With r²SCAN+rVV10, against HSE06's band edges, we obtain for a Se substitutional on Br in CuBeBr3 in P2221, no. 17 a defect's acceptor level, above the valence-band top of 1.66 eV and a defect's deepest level, from the nearer band edge of 1.66 eV.

With r²SCAN+rVV10, we obtain for the (103) surface of ThRu2Si2 in I4/mmm a surface energy of 2.13 J/m².

Calculations on HfO2: polar orthorhombic HfO2 with 1 La and 1 Zr added, and 2 Hf and 1 O removed, in charge state −2, structure 18ab95 with r2SCAN yield an energy from the start of -0.47 eV.

Calculations on scheelite-type potassium pertechnetate with r2SCAN yield a density of 3.31 g/cm³, an energy above competing phases of -158 meV/atom and a cohesive energy of 4.92 eV/atom.